First-principles data

ErSeF in P4/nmm, constrained to the ErSF lattice by PBEsol → average nearest-neighbor distance 2.510 Å, mean Se-site bond distance (CN = 13) 3.023 Å
TlAsSe2 in R3m, on the lattice of TlAsTe2 by HSE06 → average nearest-neighbor distance 2.860 Å, mean Se-site bond distance (CN = 3) 2.806 Å
B₂NAs in Pmn2₁, constrained to the B₂NP lattice by r2SCAN → average nearest-neighbor distance 1.658 Å, mean As-site bond distance (CN = 4) 1.937 Å
RuPdSrGe₂ in I4̄m2, constrained to the SrNiRuGe₂ lattice by r2SCAN → average nearest-neighbor distance 2.598 Å, mean Pd-site bond distance (CN = 4) 2.441 Å
In2Ga3P3Se3 in Pmm2, on the lattice of In2Ga3P3S3 by r2SCAN → average nearest-neighbor distance 2.396 Å, average distance from the Se site to its first coordination shell 2.531 Å
Sn2PbGeSe2Te2 in Pm, +1.6% biaxial strain in the (001) plane, other dimensions held by r²SCAN+rVV10 → average nearest-neighbor distance 2.765 Å, smallest first-neighbour distance of tellurium 2.721 Å, distance from tellurium to the furthest atom in its first coordination sphere 3.712 Å
NbTaSi2C4 in P3m1, -2.4% uniaxial strain along [11-20], other dimensions held by r2SCAN → average nearest-neighbor distance 1.940 Å, smallest first-neighbour distance of niobium 2.029 Å, distance from niobium to the furthest atom in its first coordination sphere 2.198 Å
In₆Rh in P4/mmm, constrained to the NiIn₆ lattice by r2SCAN → average nearest-neighbor distance 2.843 Å, mean Rh-site bond distance (CN = 8) 2.729 Å
MgZnSc4O8 in R3m, on the lattice of MgZnGa4O8 by r2SCAN → average nearest-neighbor distance 1.934 Å, average distance from the Sc site to its first coordination shell 2.003 Å
In₂CuAgTe₄ in I4̄2m, biaxially strained by +2% in the (001) plane, cell otherwise fixed by r2SCAN → average nearest-neighbor distance 2.703 Å, smallest first-neighbour distance of copper 2.613 Å, distance from copper to the furthest atom in its first coordination sphere 2.613 Å
AlCu₂ in C2/m, constrained to the Ag₂Al lattice by r2SCAN → average nearest-neighbor distance 2.746 Å, mean Cu-site bond distance (CN = 12) 2.854 Å
Mo₃TiS₆Te₂ in P3m1, biaxially strained by +3% in the (0001) plane, cell otherwise fixed by r²SCAN+D3(BJ) → average nearest-neighbor distance 2.494 Å, smallest first-neighbour distance of sulfur 2.438 Å, distance from sulfur to the furthest atom in its first coordination sphere 2.462 Å
La2Pt4ZnAg3 in C222, +2% biaxial strain in the (100) plane, other dimensions held by r2SCAN → average nearest-neighbor distance 2.794 Å, smallest first-neighbour distance of zinc 2.689 Å, distance from zinc to the furthest atom in its first coordination sphere 2.876 Å
AlB2-type manganese diboride, under uniaxial strain of +1.5% in the [11̄00] direction, other dimensions fixed by r2SCAN → average nearest-neighbor distance 1.930 Å, smallest first-neighbour distance of boron 1.743 Å, distance from boron to the furthest atom in its first coordination sphere 1.758 Å
Ruddlesden-Popper Fe₂Sr₃O₆, applied [001]–[110] shear of +3% by r2SCAN (remark: not the ground state) → average nearest-neighbor distance 2.087 Å, smallest first-neighbour distance of iron 1.893 Å, distance from iron to the furthest atom in its first coordination sphere 1.977 Å
Zn₃BeS₄ in P4̄3m, under uniaxial strain of +1.6% in the [001] direction, other dimensions fixed by r2SCAN → average nearest-neighbor distance 2.225 Å, smallest first-neighbour distance of sulfur 2.159 Å, distance from sulfur to the furthest atom in its first coordination sphere 2.337 Å
CoCu₇ in Fm3̄m, constrained to the Rh₇Co lattice by r2SCAN → average nearest-neighbor distance 2.673 Å, mean Cu-site bond distance (CN = 12) 2.673 Å
RhV in Pmma, constrained to the CrRh lattice by PBEsol → average nearest-neighbor distance 2.526 Å, mean V-site bond distance (CN = 12) 2.596 Å
ilmenite-type cadmium metastannate, under uniaxial strain of +1.5% in the [112̄0] direction, other dimensions fixed by r2SCAN → average nearest-neighbor distance 2.096 Å, smallest first-neighbour distance of tin 2.058 Å, distance from tin to the furthest atom in its first coordination sphere 2.126 Å
Zn₇Se₄S₂Te in Cm, applied [001]–[010] shear of +5.4% by HSE06 → average nearest-neighbor distance 2.408 Å, smallest first-neighbour distance of zinc 2.347 Å, distance from zinc to the furthest atom in its first coordination sphere 2.636 Å
Nb₂TaC₃ in P6̄m2, constrained to the TaMo₂C₃ lattice by PBEsol → average nearest-neighbor distance 2.204 Å, mean Nb-site bond distance (CN = 6) 2.206 Å
AlBNP in P3m1, under uniaxial strain of -3% in the [11̄00] direction, other dimensions fixed by r2SCAN → average nearest-neighbor distance 1.753 Å, smallest first-neighbour distance of nitrogen 1.602 Å, distance from nitrogen to the furthest atom in its first coordination sphere 1.602 Å
1T-TiS2 in P-3m1, +1.12% shear strain between [11-20] and [1-100] by r²SCAN+D3(BJ) → average nearest-neighbor distance 2.410 Å, smallest first-neighbour distance of titanium 2.410 Å, distance from titanium to the furthest atom in its first coordination sphere 2.420 Å
ZrCd₂O₄ in Pbam, constrained to the Ca₂ZrO₄ lattice by r2SCAN → average nearest-neighbor distance 2.171 Å, mean Cd-site bond distance (CN = 6) 2.377 Å
InCuNiHf in F4̄3m, biaxially strained by -3% in the (001) plane, cell otherwise fixed by r2SCAN → average nearest-neighbor distance 2.667 Å, smallest first-neighbour distance of nickel 2.667 Å, distance from nickel to the furthest atom in its first coordination sphere 2.667 Å
MoV in Cmm2, constrained to the NbMo lattice by r2SCAN → average nearest-neighbor distance 2.756 Å, average distance from the V site to its first coordination shell 2.919 Å
Sn₄SiGe₃ in Pmm2, applied [001]–[100] shear of +6.75% by r2SCAN → average nearest-neighbor distance 2.591 Å, smallest first-neighbour distance of tin 2.646 Å, distance from tin to the furthest atom in its first coordination sphere 2.817 Å
monoclinic copper germanium sulphide, biaxially strained by +1.5% in the (010) plane, cell otherwise fixed by r2SCAN → average nearest-neighbor distance 2.265 Å, smallest first-neighbour distance of sulfur 2.223 Å, distance from sulfur to the furthest atom in its first coordination sphere 2.383 Å
Ga₂AsSb in P4̄m2, biaxially strained by +2.25% in the (001) plane, cell otherwise fixed by r2SCAN → average nearest-neighbor distance 2.581 Å, smallest first-neighbour distance of gallium 2.535 Å, distance from gallium to the furthest atom in its first coordination sphere 2.655 Å
Sn₂Cd₃ZnSr₂Si₂ in C2, constrained to the Sr₂ZnCd₃Ge₂Si₂ lattice by r2SCAN → average nearest-neighbor distance 2.725 Å, mean Sn-site bond distance (CN = 5) 2.731 Å
SnAlSe₃ in P3̄1m, constrained to the InSnSe₃ lattice by r²SCAN+D3(BJ) → average nearest-neighbor distance 2.614 Å, mean Al-site bond distance (CN = 6) 2.654 Å
GaCu₂Ti in Fm3̄m, constrained to the TiCu₂Al lattice by r2SCAN → average nearest-neighbor distance 2.590 Å, mean Ga-site bond distance (CN = 8) 2.590 Å